First-principles data

Ag2TeI4 (I4/m, #87), ε_biax = +1.6% in the (100) plane, all other strains zero
functional: GFN1-xTB (tight binding)
energy relative to the unstrained cell: 1.804 meV/atom
mean in-plane stress, positive in tension: 0.488 GPa

MoN2 (Fd-3m)
functional: DFT (r2SCAN)
remark: doubtful
formation energy: -0.12 eV/atom

InYS3 (R3c, #161)
functional: DFT (LDA)
remark: doubtful: it includes the strain energy of another functional's geometry
formation energy: -1.39 eV/atom

rhombohedral KNbO3 (R3m), +0.75% uniaxial strain along [1-100]
functional: DFT (r2SCAN)
remark: doubtful: the cells may differ in a second way, such as a distortion that only some of them made, so their differences needn't come from the stated change
lattice constant c: 6.957 Å
density: 4.589 g/cm³
mean distance to the nearest neighbour: 2.063 Å
shortest distance from Nb to its first shell of neighbours: 1.881 Å
longest distance from Nb to its first shell of neighbours: 2.170 Å
mean transverse strain: -0.292 %
observed: unstrained KNbO3 (distorted perovskite, Amm2): density = 4.62 g/cm³

Pd5Ti3 (P4/mmm, #123), +3% (001) biaxial strain
functional: DFT (r2SCAN)
remark: without LO-TO splitting
highest zone-center phonon: 257 cm-1

Cu2MoBr6 (R-3), +1.2% biaxial strain in the (0001) plane
functional: rVV10
density of states within about 0.2 eV of the Fermi level: 0.547 states/eV per atom
spin polarisation near the Fermi level: 97.84 %
largest spin moment on one atom: 1.798 μB
energy relative to the unstrained cell: 1.476 meV/atom
mean in-plane stress, positive in tension: 0.705 GPa

ordered Cs0.5Rb0.5AgTe (P-3m1, #164), at the lattice parameters of CsKAg2Te2
functional: DFT (PBEsol)
remark: doubtful
static dielectric constant: 12.2

TlLiO (R-3m, #166)
functional: r²SCAN+rVV10
formation energy: -1.37 eV/atom

Pd5SnAs (P4/mmm)
functional: DFT (r2SCAN)
calculated band gap: 0.00 eV

AuLiCs2F6 (I4/mmm, #139), shear strain of +6.75% between the [110] and [001] directions
functional: r²SCAN+D3(BJ)
energy relative to the unstrained cell: 4.650 meV/atom
shear stress: 1.303 GPa

stannite Cu2HgSnSe4 (I-42m), +0.5% uniaxial strain along [110]
functional: HISS
calculated band gap: 0.80 eV
observed: unstrained Cu2HgSnSe4 (tetragonal, I-42m): band gap = 0.17 eV

ordered Hf0.75Ti0.25C (Pmmm, #47)
functional: r²SCAN-L
density of states within about 0.2 eV of the Fermi level: 0.131 states/eV per atom

ordered Zn0.5Cd0.5Cl2 (P2221, #17)
functional: optB88-vdW
volume: 26.8 Å³/atom

Zn2CdBe2S5 (R3m, #160), under 12 GPa
functional: DFT (LDA)
calculated band gap: 1.93 eV

ZnSc3C (P63/m, #176), at the lattice parameters of Sc3ZnO
functional: hybrid DFT (HSE06)
density of states within about 0.2 eV of the Fermi level: 0.518 states/eV per atom

LaTiBiO6 (P312)
functional: DFT (r2SCAN)
remark: doubtful: two programs disagree under PBEsol
hole mass (harmonic mean over directions): 4.439 m_e

SrGeNb2O8 (C2/m, #12)
functional: CHGNet 0.3.0 (machine-learned potential)
volume: 15.8 Å³/atom

Cu (R-3m)
functional: GFN1-xTB (tight binding)
energy relative to the fcc structure: 0.94 meV/atom

BaGe2O3 (Imma, #74)
functional: DFT (PBEsol)
transverse speed of sound in a polycrystal: 1.691 km/s
elastic Debye temperature: 215.1 K

SnSr2SiGe (Pm, #6)
functional: DFT (PBEsol)
lowest optical phonon at the zone centre (negative if imaginary): 74.25 cm⁻¹

ordered HfRhAs0.5P0.5 (P-4m2, #115)
functional: DFT (r2SCAN)
lowest optical phonon at the zone centre (negative if imaginary): 114.1 cm⁻¹

Ga2AlB2N5 (Imm2), at 4 GPa
functional: optB88-vdW
volume: 8.9 Å³/atom

SrMg5Bi4 (P-3m1)
functional: PET-OMAD-S (machine-learned potential)
shear modulus (Hill average): 18.17 GPa
Young's modulus (Hill average): 46.67 GPa
elastic constant C11: 61.25 GPa
elastic constant C12: 30.44 GPa
elastic constant C13: 19.92 GPa
elastic constant C33: 62.30 GPa

ordered Zr0.5Ti1.5Pd (Amm2, #38)
functional: hybrid DFT (HSE06)
calculated band gap: 0.00 eV